DFT results

Compound & Space group & Functional & Result \\
\hline
Mo$_3$Co$_2$NiSi$_3$ & P3m1, No. 156 & r2SCAN meta-GGA & DOS near E$_F$ (about ±0.2 eV) 0.533 states/eV per atom; modulus of rigidity (Hill average) 39.30 GPa; E$_{VRH}$ 110.8 GPa; elastic modulus C$_{11}$ 255.5 GPa; elastic modulus C$_{12}$ 192.1 GPa; elastic modulus C$_{13}$ 158.8 GPa \\
Sb$_2$GaP$_3$ & Immm, No. 71 & HSE06 hybrid DFT & DOS near E$_F$ (about ±0.2 eV) 0.325 states/eV per atom \\